We ran DFT (r2SCAN) on a Σ5(310) grain boundary in Mo with P for its tight atom and found that its per-defect segregation energy is -2.40 eV, its GB excess volume is 0.767 angstrom and its RA is 1.185 fΩ m².

We ran PET-MAD (a learned potential) on a (202̄1) GB in ruthenium decorated with O in void 1, C in void 3 and F in place of the loosely packed Ru atom and found that its per-defect segregation energy is -1.41 eV and its GB excess volume is 1.20 angstrom.

We ran PET-MAD (a learned potential, grain ang: 18, relaxed ang: 12) on the C-doped Cu Σ19(116) grain boundary (interstitial site 1 + large-volume substitutional site) and found that its per-defect segregation energy is -1.17 eV, its boundary energy γ is -0.166 J/m2 and its GB excess volume is 0.584 angstrom.

We ran PET-MAD (a learned potential, grain ang: 16, relaxed ang: 12) on the Cu Σ19(116) GB with S_i at site 1, S_Cu at the loose site and V_Cu at the tight site and found that its per-defect segregation energy is -0.484 eV and its GB excess volume is 0.992 angstrom.

We ran r2SCAN (on a learned potential's structure, coarse mesh) on the Rh Σ27(115) GB with B segregated to interstitial position 1 and found that its per-defect segregation energy is -1.19 eV and its boundary energy γ is 0.417 J/m2.

When a Σ19(331) grain boundary in Rh, second form, with Si for its tight atom is calculated with PET-MAD (a learned potential), the per-defect segregation energy is -1.21 eV and the GB excess volume is 0.819 angstrom.

We ran PET-MAD (a learned potential, grain ang: 18, relaxed ang: 14) on a (101̄5) ruthenium grain boundary with the atom at the spacious site removed and found that its per-defect segregation energy is -0.344 eV, its boundary energy γ is 2.55 J/m2 and its GB excess volume is 0.558 angstrom.

When a (10-13) grain boundary in Ru with S in hole 1 and C for its tight atom is calculated with PET-MAD (a learned potential), the per-defect segregation energy is 0.181 eV and the GB excess volume is 1.23 angstrom.

When a Σ3(112) Mo grain boundary co-doped with O at interstitial position 2 and S on the small-volume Mo site (2-fold cell) is calculated with PET-MAD (a learned potential), the per-defect segregation energy is -1.39 eV, the boundary energy γ is -1.24 J/m2 and the GB excess volume is 0.864 angstrom.

When the C-doped Mo Σ9(114) GB (C at interstitial sites 1 and 3, loose host site vacant, 2× cell) is calculated with PET-MAD (a learned potential), the per-defect segregation energy is -0.997 eV, the boundary energy γ is 1.74 J/m2 and the GB excess volume is 0.685 angstrom.

When a (112̄2) grain boundary in Ru with interstitial C at site 1 is calculated with r2SCAN (relaxing), the per-defect segregation energy is -0.949 eV, the boundary energy γ is 0.15 J/m2 and the GB excess volume is 0.290 angstrom.

We ran PET-MAD (a learned potential) on a Σ11(113) grain boundary in Cu with its roomy atom taken out and its tight atom taken out, in a 4-fold cell and found that its per-defect segregation energy is 0.0335 eV, its boundary energy γ is 1.27 J/m2 and its GB excess volume is 0.593 angstrom.

We ran PET-MAD (a learned potential) on a Σ9(114) grain boundary in Ir with its roomy atom taken out and its tight atom taken out, in a 2-fold cell and found that its per-defect segregation energy is -0.342 eV, its boundary energy γ is 2.14 J/m2 and its GB excess volume is 0.561 angstrom.

We ran PET-MAD (a learned potential) on a Σ = 5 (100) twist boundary in molybdenum with boron occupying interstice 1 and found that its per-defect segregation energy is -2.32 eV, its boundary energy γ is 1.36 J/m2 and its GB excess volume is 0.262 angstrom.

We ran PET-MAD (a learned potential, grain ang: 18, relaxed ang: 14) on a Σ17(410) grain boundary in Cu with O at interstitial site 1 and found that its per-defect segregation energy is -1.04 eV, its boundary energy γ is 0.328 J/m2 and its GB excess volume is 0.568 angstrom.

When a Σ = 11 (113) boundary in copper containing one C interstitial at position 1 and one H interstitial at position 2 is calculated with PET-MAD (a learned potential), the per-defect segregation energy is 0.0676 eV, the boundary energy γ is 0.549 J/m2 and the GB excess volume is 0.755 angstrom.

We ran PET-MAD (a learned potential) on a Σ11(113) grain boundary in Ir with O in hole 2 and F for its roomy atom and B for its tight atom, in a 2-fold cell and found that its per-defect segregation energy is -0.978 eV, its boundary energy γ is -1.46 J/m2 and its GB excess volume is 1.46 angstrom.

When a Σ17(410) grain boundary in Cu with C at both interstitial site 2 and the loose substitutional site, and S at the tight substitutional site is calculated with r2SCAN (relaxing), the per-defect segregation energy is -1.35 eV, the boundary energy γ is -1.47 J/m2, the GB excess volume is 1.44 angstrom and the RA is 1.255 fΩ m².

We ran PET-MAD (a learned potential) on a Σ11(332) grain boundary in Mo with S for its tight atom, in a 2-fold cell and found that its per-defect segregation energy is -1.67 eV and its GB excess volume is 0.338 angstrom.

We ran PET-MAD (a learned potential) on a Σ5(210) grain boundary in Cu with O in hole 1 and C in hole 2 and O in hole 3, in a 2-fold cell and found that its per-defect segregation energy is -0.69 eV, its boundary energy γ is -0.189 J/m2 and its GB excess volume is 1.25 angstrom.

When a Σ5(210) grain boundary in Ir with B in hole 1 and P in hole 2, in a 2-fold cell is calculated with PET-MAD (a learned potential), the per-defect segregation energy is -1.42 eV, the boundary energy γ is 0.00551 J/m2 and the GB excess volume is 0.796 angstrom.

We ran PET-MAD (a learned potential) on a Σ3(112) grain boundary in W with F in hole 1 and P for its roomy atom, in a 2-fold cell and found that its per-defect segregation energy is -1.64 eV and its GB excess volume is 0.910 angstrom.

We ran PET-MAD (a learned potential) on a Σ17(410) grain boundary in Ir with Cl at interstitial site 1 and found that its per-defect segregation energy is -2.23 eV and its GB excess volume is 0.901 angstrom.

We ran PET-MAD (a learned potential, grain ang: 16, relaxed ang: 11) on a (112̄3) grain boundary in Ru with S at interstitial sites 1 and 2 and found that its per-defect segregation energy is -1.68 eV and its GB excess volume is 1.02 angstrom.

When a Σ11(113) grain boundary in Cu with B in hole 1 and H in hole 2 is calculated with PET-MAD (a learned potential, grain ang: 18, relaxed ang: 13), the per-defect segregation energy is -0.376 eV, the boundary energy γ is -0.794 J/m2 and the GB excess volume is 0.683 angstrom.

We ran DFT (r2SCAN) on a Σ5(310) grain boundary in W with B in hole 1 and found that its per-defect segregation energy is -4.60 eV, its boundary energy γ is -2.24 J/m2, its GB excess volume is 0.452 angstrom and its RA is 2.209 fΩ m².

We ran PET-MAD (a learned potential) on a Σ9(114) grain boundary in W with Si in hole 1 and C in hole 3, in a 2-fold cell and found that its per-defect segregation energy is -1.40 eV and its GB excess volume is 0.664 angstrom.

We ran r2SCAN (on a learned potential's structure, mesh ang: 32) on the Ru (202̄3) GB co-doped with O (interstitial positions 1 and 2) and S (small-volume substitutional position) and found that its per-defect segregation energy is -1.95 eV and its boundary energy γ is -1.26 J/m2.

We ran PET-MAD (a learned potential, grain ang: 16, relaxed ang: 11) on a (101̄1) grain boundary in Ru with O at interstitial sites 2 and 3 and found that its per-defect segregation energy is -1.67 eV, its boundary energy γ is -3.66 J/m2 and its GB excess volume is 1.37 angstrom.

We ran PET-MAD (a learned potential) on a Σ5(310) grain boundary in Mo with its roomy atom taken out and found that its per-defect segregation energy is -2.64 eV, its boundary energy γ is 1.64 J/m2 and its GB excess volume is 0.205 angstrom.

When a Σ3(112) grain boundary in Mo with O in hole 1 and S in hole 2 and C in hole 3, in a 3-fold cell is calculated with PET-MAD (a learned potential), the per-defect segregation energy is -0.804 eV, the boundary energy γ is -0.471 J/m2 and the GB excess volume is 0.722 angstrom.

We ran r2SCAN (relaxing) on the W Σ5(310) grain boundary with O at interstitial site 1 and found that its per-defect segregation energy is -3.48 eV, its boundary energy γ is -1.10 J/m2, its GB excess volume is 0.567 angstrom and its RA is 2.275 fΩ m².